Computed values

compound	space group	functional	result
monoclinic Sr2IrNbO6	P21/m	r²SCAN	first-neighbor distance r(Nb–O) 1.96 Å; first-neighbor distance r(Ir–O) 2.03 Å; first-neighbor distance r(Sr–O) 2.44 Å
hexagonal Nb4InC3	P63/mmc	r²SCAN	first-neighbor distance r(Nb–C) 2.17 Å; first-neighbor distance r(Nb–In) 3.06 Å
monoclinic Fe3Ge4	C2/m	r²SCAN	first-neighbor distance r(Fe–Ge) 2.40 Å; shortest Fe–Fe distance 2.41 Å
CsTl2FeCl5	I4/mcm	r2SCAN+U+rVV10	first-neighbor distance r(Fe–Cl) 2.31 Å; first-neighbor distance r(Tl–Cl) 3.16 Å; first-neighbor distance r(Cs–Cl) 3.55 Å
triclinic NbIBr3Cl	P-1	r2SCAN+rVV10	first-neighbor distance r(Nb–Cl) 2.33 Å; first-neighbor distance r(Nb–Br) 2.43 Å; first-neighbor distance r(Nb–I) 2.63 Å
monoclinic K2MoO2S2	C2/c	r2SCAN+rVV10	first-neighbor distance r(Mo–O) 1.75 Å; first-neighbor distance r(Mo–S) 2.22 Å; first-neighbor distance r(K–O) 2.74 Å
K2Zn2(SO4)3	P213	r²SCAN	first-neighbor distance r(S–O) 1.47 Å; first-neighbor distance r(Zn–O) 2.05 Å; first-neighbor distance r(K–O) 2.83 Å
cubic Mn4Al13Si4	F-43m	r²SCAN	first-neighbor distance r(Mn–Si) 2.34 Å; first-neighbor distance r(Al–Si) 2.40 Å; first-neighbor distance r(Mn–Al) 2.42 Å
LaPdAuSn2	P21/m	r²SCAN	first-neighbor distance r(Pd–Sn) 2.59 Å; first-neighbor distance r(Au–Sn) 2.77 Å; first-neighbor distance r(La–Au) 3.42 Å
hexagonal KYbO2	P63/mmc	r²SCAN	first-neighbor distance r(Yb–O) 2.26 Å; first-neighbor distance r(K–O) 2.76 Å
monoclinic Mg5Zr	C2/m	r²SCAN	shortest Mg–Mg distance 3.11 Å; shortest Zr–Zr distance 3.11 Å
rhombohedral CsNa2BiBr6	R3	r2SCAN+rVV10	first-neighbor distance r(Bi–Br) 2.84 Å; first-neighbor distance r(Na–Br) 2.89 Å; first-neighbor distance r(Cs–Br) 3.49 Å
monoclinic Rb3Fe(PO4)2	C2/m	r2SCAN+U	first-neighbor distance r(P–O) 1.52 Å; first-neighbor distance r(Fe–O) 2.02 Å; first-neighbor distance r(Rb–O) 2.77 Å
monoclinic PdPt3Si4	Pm	r²SCAN	first-neighbor distance r(Pt–Si) 2.41 Å; first-neighbor distance r(Pd–Si) 2.42 Å
monoclinic CsCdAsSe3	P21/c	r2SCAN+rVV10	first-neighbor distance r(As–Se) 2.37 Å; first-neighbor distance r(Cd–Se) 2.63 Å; first-neighbor distance r(Cs–Se) 3.60 Å
cubic PtAuBi	F-43m	r²SCAN	first-neighbor distance r(Pt–Au) 2.80 Å; first-neighbor distance r(Pt–Bi) 2.80 Å